Within r²SCAN+rVV10, the removal of one surface atom as Ge(g) on initially bare Si0.5Ge0.5(100), with buckled dimers (p(2×2)), after adsorbing 6.5 O per nm² (1.23 nm² cell) (remark: not checked against measurements; a rebuilt layer, which a real surface needn't reach; an upper bound; one random arrangement of the alloy) is found to have an E$_{removal}$ (easiest site found, any ligands from the surface) of 5.65 eV. Within rev-vdW-DF2, the band of the O-H stretch of weakly hydrogen-bonded OH bonded to Si (the higher in wavenumber of 2 such; 2 modes per cell) at the reacting site before the step O-HfCl3* + glycol → O-HfCl2(OCH2CH2OH)* + HCl (earlier: HfCl4 binds at O-H and loses Cl as HCl) on (101)-oriented alpha-cristobalite SiO$_2$ with 4.9 Q3 Si-OH surface sites per nm² (cell covering 1.6 square nanometres) is found to have a mean length of the bonds involved in the stretch of 0.974 angstrom. Within r²SCAN+rVV10, the removal of one surface atom as W(g) on W(110), with half a layer of O in threefold hollows (2×1), after adsorbing 7.1 Cl per nm² (1.13 nm² cell) (remark: not checked against measurements; a rebuilt layer, which a real surface needn't reach; an upper bound) is found to have an E$_{removal}$ (easiest site found, any ligands from the surface) of 9.31 eV. Within r²SCAN with semicore states, an O atom (bonded to 1 In and 2 Ga at 1.82 to 2.15 Å) in amorphous mixed oxide of indium, gallium and zinc in the atomic proportions 2:1:3 (no defects, quench #6) (remark: such values missed their lab check; a learned potential made the glass; the sign means little, as η is near 1) is found to have a ¹⁷O C_Q of 4.60 MHz. Within transition-state theory on rev-vdW-DF2//r²SCAN+rVV10, the reaction SiH2CH3* → SiH(CH3)* + H* (decomposition of an adsorbed fragment; the group's H moves to a surface Ge atom that is bonded to its site, and its Si atom bonds to a surface Ge atom that is bonded to its site) at neighbouring atoms of two dimers in one row (Ge-SiH2CH3 and Ge-H) on otherwise clean Ge(001)-2×1 (2.56 nm² cell) (remark: r2SCAN+rVV10 missed its lab check on barriers; a state with two lone dangling bonds may have a lower, spin-polarized form; the reference surface relaxed to a lower form) is found to have a log10[k(300 °C)/s⁻¹] of 7.4, a log10[k(400 °C)/s⁻¹] of 8.1 and a log10[k(500 °C)/s⁻¹] of 8.7. Within PBEsol ΔSCF on r²SCAN+rVV10 geometries, a C atom (bonded to 3 H and Al; one of 2 alike) of intact adsorbed AlMe3 on GaN(10-10) (clean surface) (1.01 nm⁻² coverage) (remark: its lab check passed, but had no case like this; partly dissociated, with a bond stretched by over 18%; at best metastable, as a reacted form is lower) is found to have a C 1s binding energy (referenced to the vacuum level of the adsorbate-free surface, calibrated to one measured line) of 288.46 eV. a cluster of 2 Mg atoms on the clean β-Si$_3$N$_4$(0001) surface (minimum-energy piled-up or vertical arrangement) was studied in r²SCAN+rVV10 (remark: the surface is metastable, as it has a lower form), where its closest Mg···Mg contact within the cluster equals 2.96 angstrom, its closest contact with a surface N atom equals 2.17 angstrom, its net atomic charge summed over the cluster, Bader method equals 1.70 e, its net spin magnetisation of the cluster by Hirshfeld partitioning equals 0.0 Bohr magnetons and its cluster adhesion energy referenced to the unrelaxed gas-phase cluster in its supported shape (positive means bound) equals 3.55 eV. Within harmonic transition-state theory on r²SCAN+rVV10//rev-vdW-DF2, the ring opening of adsorbed cyclo[C(CH$_3$)(NCH$_3$)N(CH$_3$)SiH] to SiHN(C(CH$_3$)(NCH$_3$))(CH$_3$)* on Ni(111) (remark: the same calculation in rev-vdW-DF2 missed its lab check on barriers) is found to have a lg(k$_{fwd}$/s⁻¹) at 200 °C of 8.9, a lg(k$_{fwd}$/s⁻¹) at 300 °C of 9.5, a lg(k$_{fwd}$/s⁻¹) at 400 °C of 9.9 and a 300 °C reverse rate constant, log10(k/s⁻¹) of 3.3. Within r²SCAN+rVV10, monolayer GaSe-type AlSe on a polar monolayer of CuInP2Se6 (√3×√3 on 1×1 cells, rotated by 30°, the polar layer strained to fit, the polar layer's dipole away from GaSe-type AlSe, which lies on its side without the Cu) (remark: not checked against measurements) is found to have an E$_b$ of 14.78 meV Å⁻², an interlayer separation measured between the facing planes of atoms of 3.350 angstrom, a voltage of the top-side vacuum with respect to the bottom-side vacuum of -0.329 V and an electron transfer from the polar layer to GaSe-type AlSe of -0.88 ×10¹² cm⁻². Within rev-vdW-DF2//r²SCAN+rVV10, the reaction Cu* + Br* + 2 CO(g) → Cu vacancy + CuBr(CO)2(g) at a top Cu atom (originally bonded to 3 Br) on CuBr(110) (simulation cell with a 1.78 nm² cross-section parallel to the surface) (remark: not checked against measurements; the whole slab distorted, so it may not be the real surface) is found to have a ΔE$_{rxn}$ per atom removed (overall reaction) of -0.02 eV. the S impurity in a Σ5(001) twist boundary of FCC Ir (solute concentration per unit boundary area: 1.35 nm⁻²) was studied in r²SCAN (remark: this method missed its lab check), where its energy change on moving the solute from its most stable bulk Ir site to the most stable segregation site (negative if bound) equals -1.75 eV. an orthorhombic (Pca2_1) Hf$_{0.5}$Zr$_{0.5}$O$_2$(001) ferroelectric capacitor with Ta-terminated TaN(111) electrodes at zero bias (8 cation planes thick, ordered alloy, rock-salt TaN strained to fit the film, abrupt single-domain model, polarization counted from cubic fluorite, with 1/2 N added for each outermost cation at its top interface, polarized toward the top interface, at the interface that the polarization points toward) was studied in r²SCAN+rVV10 (remark: not checked against measurements; an electrode reconstructed; the film became distorted at an interface; the film reconstructed here), where its areal density of N(film)–Ta(electrode) contacts equals 11.4 per nm², its smallest interatomic separation between film-side N and electrode-side Ta equals 2.09 angstrom, its average N(film)–Ta(electrode) contact distance equals 2.21 angstrom, its areal density of O(film)–Ta(electrode) contacts equals 22.7 per nm², its smallest interatomic separation between film-side O and electrode-side Ta equals 2.11 angstrom and its average O(film)–Ta(electrode) contact distance equals 2.17 angstrom. the product complex of the gas-phase protolysis Ir(EtCp)(CO)2 + N2H4 → Ir(NH2NH)(CO)2 + EtCpH (singlet; EtCpH: 1-ethylcyclopentadiene) was studied in PBE0-D3(BJ)//ωB97X-D3(BJ) (remark: not checked against measurements), where its H − H(separated reactants) at 298 K equals 51.5 kJ mol⁻¹. $\mathrm{Fe_{Y}}$ in C-type Y$_2$O$_3$ (Y site surrounded by 6 O atoms averaging 2.28 Å away, m$_{tot}$(q = +2) = 3 μB, m$_{tot}$(q = +1) = 4 μB) was studied in HISS (remark: such values missed their lab check), where its relaxation energy in charge state +2, from the equilibrium geometry of charge state +1 equals 1.03 eV, its Huang–Rhys S of the final charge state +2 after a vertical transition at the geometry of charge state +1 equals 23, its 1D effective phonon energy ħΩ, charge +2, +2/+1 CCD equals 38 meV, its relaxation energy in charge state +1, from the equilibrium geometry of charge state +2 equals 1.34 eV, its Huang–Rhys S of the final charge state +1 after a vertical transition at the geometry of charge state +2 equals 34 and its 1D effective phonon energy ħΩ, charge +1, +2/+1 CCD equals 35 meV. Cl trapped at a vacancy of Ti in Ti2AlN (P63/mmc) (Cl next to 3 Ti, one Al atom moved from its own site to a site of Ti) was studied in PBEsol on rescaled r²SCAN geometries (remark: not checked against measurements), where its interstitial Cl–vacancy binding energy without zero-point correction (positive = attractive) equals 2.84 eV and its Cl–vacancy binding energy (relative to interstitial Cl, positive for attraction, with r2SCAN ZPE correction) equals 2.85 eV. A C atom (bonded to H, O and 2 C; one of 4 alike) of intact adsorbed Ti(OiPr)4 on bare (010) surface of NiSi (space group Pnma, b < a and b < c) (0.44 nm⁻² coverage) was studied in RPBE ΔSCF on r²SCAN+rVV10 geometries (remark: its lab check passed, but had no case like this; the thin slab distorts; the surface is metastable, as it has a lower form; partly dissociated, with a bond stretched by over 18%), where its C 1s core-level binding energy relative to E$_F$ (calibrated against one experimental peak) equals 286.62 eV.